DFT results

Compound; Symmetry; Functional; Result
Sc₃NiC₄; Immm; r2SCAN; "frequency of the lowest-lying optic mode at the zone centre 199 1/cm; maximum zone-center phonon frequency without the nonanalytic correction 1042 1/cm"
Sr₂GdCu₂TaO₈; I4/mcm; r²SCAN+U; frequency of the lowest-lying optic mode at the zone centre 55 1/cm
Ni₃Mo₂O₈(TeO₃); C2/m; r2SCAN; frequency of the lowest-lying optic mode at the zone centre 80 1/cm
Sr3Fe2O5; Immm; r2SCAN; frequency of the lowest-lying optic mode at the zone centre 83 1/cm
double perovskite NiMnSc₂O₆; -; r2SCAN; frequency of the lowest-lying optic mode at the zone centre 83 1/cm
Li₃Co₃Ge₆O₁₆; P2₁; r²SCAN+U; frequency of the lowest-lying optic mode at the zone centre 105 1/cm
Dy₂VO₅; P2₁/c; r²SCAN+U; frequency of the lowest-lying optic mode at the zone centre 63 1/cm
BiScS₃; R3c; r²SCAN+rVV10; "frequency of the lowest-lying optic mode at the zone centre 53 1/cm; highest optical phonon frequency for q → 0 including the nonanalytic term 362 1/cm; average frequency ω_avg of the polar lattice vibrations 86 1/cm"
ZrNi₂Be₃; P6/mmm; r²SCAN+rVV10; "frequency of the lowest-lying optic mode at the zone centre 201 1/cm; maximum zone-center phonon frequency without the nonanalytic correction 625 1/cm"
Na2MnSiO4; Pc; r2SCAN; frequency of the lowest-lying optic mode at the zone centre 94 1/cm
KCuZnTe₂; I-4m2; r²SCAN+rVV10; "frequency of the lowest-lying optic mode at the zone centre -20 1/cm; highest optical phonon frequency for q → 0 including the nonanalytic term 195 1/cm"
CsHg₂I₅; P2₁/m; r²SCAN+rVV10; "frequency of the lowest-lying optic mode at the zone centre -9 1/cm; highest optical phonon frequency for q → 0 including the nonanalytic term 205 1/cm"
KGdCuO3; C2/m; r²SCAN+U; frequency of the lowest-lying optic mode at the zone centre 99 1/cm
CrSnSbO₆; P4₂nm; r²SCAN+U; frequency of the lowest-lying optic mode at the zone centre 114 1/cm
wurtzite-stannite Ag₂HgSnS₄; -; r²SCAN+rVV10; "frequency of the lowest-lying optic mode at the zone centre 18 1/cm; highest optical phonon frequency for q → 0 including the nonanalytic term 360 1/cm; largest principal static dielectric constant 17.4"
Ag₂MnGeS₄; I-4; r2SCAN; frequency of the lowest-lying optic mode at the zone centre 29 1/cm